Simulation summary

gas-phase formation of Sn(CH3O)3Cl and HCl from Sn(CH3O)2Cl2 and CH3OH by protonolysis | ωB97X-D3(BJ) | R_Sn–Cl (reacting bond in reactant 1) 2.30 Å | Mayer bond order of the reacting Sn-Cl bond in the first reactant 1.00 | Hirshfeld charge q_Sn in reactant 1 0.69 e | internuclear distance of the reacting H–O bond in the second reactant 0.96 Å | H–O Mayer bond order in the second reactant (reacting bond) 0.98
(OH + H)/Ge(100)-(2×1) with one pair on every dimer and all pairs oriented alike along the row, band of the bend of OH bonded to Ge (the higher in wavenumber of 2 such; one mode per cell) at the reacting site after the step O-H* + HfCl4 → O-HfCl3* + HCl, simulation cell of 1.3 nm² | rev-vdW-DF2 (remark: not checked against measurements; the product may have lower forms) | per-cell infrared absorption intensity for light polarized normal to the surface 1.4 km/mol
CdI2-type hafnium disulfide, iridium at the hafnium position (Ir_Hf) | DD-RSH-CAM (remark: a further charge may be stable) | q_max (stable charge states) 0.00 e | lowest stable charge state q -1 e
cubic boron arsenide (No. 216), nickel in an interstitial position (Ni_i), in the most stable geometry along its diffusion pathway | DFT (PBEsol) (remark: not checked against measurements) | relaxation volume ΔV_rel of the 0 charge state 7.9 Å3
hexagonal niobium nitride (No. 187), titanium diffusion by exchange with a vacancy, substitutional on the Nb site, paired with V_Nb | optB86b-vdW on r2SCAN geometries (remark: not checked against measurements) | impurity–vacancy binding energy (positive if attractive) 0.12 eV
amorphous Ga-Zn oxide (Ga:Zn = 5:1), O atom (bonded to 3 Ga; 3.70 Å from the defect) at interstitial H (charge +1; as a hydroxyl; nearest metals Ga at 2.3 Å, Ga at 2.5 Å, Zn at 2.6 Å, Ga at 2.6 Å and Zn at 3.1 Å) | r2SCAN meta-GGA (remark: not checked against measurements; a learned potential made the glass; without the cell's charged background, about 0.2 eV higher per unit of positive charge; with the core hole its sign may differ) | O 1s BE shift (initial state only) vs. mean O BE of the defect-free film 0.43 eV | initial-state O 1s core-level shift (CLS) from the same atom's binding energy in the pristine structure 0.32 eV
sapphire (alumina), zinc–vacancy complex (Zn_Al–V_O), charge +2, spin 1/2, about C1 symmetry, nucleus: O with 3 Al at 1.85 to 1.99 Å and 1 Zn at 1.90 Å, 3.87 Å from the atom with the most spin, mean of 2 alike | HSE06 hybrid DFT | Np↑ − Np↓ in the atom's PAW sphere 0.165 electrons
amorphous Si3N4 with 4.3 NH2 and 4.3 NH per nm², reaction N-H* + SiH3(NiPr2) → N-SiH3* + HNiPr2 (first ligand exchange), 1.16 nm² cell | r2SCAN+rVV10 (remark: one patch of a glass that a learned potential made) | top of the slab's occupied states referenced to vacuum before the step -4.52 eV | vacuum-aligned lowest empty level of the slab before the surface reaction -0.78 eV
In-Ga-Zn oxide (amorphous, 1:3:2 metal atomic ratio), O atom (bonded to 3 Ga at 1.86 to 1.92 Å), defect-free, melt-quenched sample 6 | HSE06 on r2SCAN geometries (remark: such values missed their lab check; a learned potential made the glass) | ¹⁷O quadrupole coupling constant (C_Q) 4.91 MHz
amorphous In-Zn oxide (In:Zn = 1:3), Zn atom (bonded to 4 O; 3.96 Å from the defect) at an O vacancy with one H 3.4 Å away (charge -1; as H on metal; the missing O was bonded to 4 Zn; the metals nearest to the vacant site are In at 1.8 Å, Zn at 1.9 Å, Zn at 1.9 Å, Zn at 2.7 Å and Zn at 3.1 Å) | HSE06 on r2SCAN geometries (remark: such values missed their lab check; a learned potential made the glass; it may ionize in a larger cell; metals trap two of the electrons, and in HSE06 such forms are almost never as stable as charge +1) | ⁶⁷Zn quadrupole coupling C_Q (eQV_zz/h) 24.0 MHz
tetragonal strontium titanate (No. 140), gold at the titanium position (Au_Ti), charge 0, spin 1/2, about C1 symmetry, nucleus: Au with 6 O at 1.98 to 2.15 Å, part of the defect and with the most spin | PBEsol on HSE06 geometries (remark: this charge is never the stable one; some of the distortion may be the host's own) | atomic spin population (Voronoi partitioning) 0.383 electrons
GaF3(01-12) with one added GaF3 unit, reaction Ga(C2H5)3* → Ga(C2H5)3(g) at the added Ga atom (originally bonded to 6 F), 2.01 nm² cell | HSE06-D3(BJ)//r2SCAN+rVV10 (remark: not checked against measurements; a state may be metastable) | ΔE_des of the etch product 2.20 eV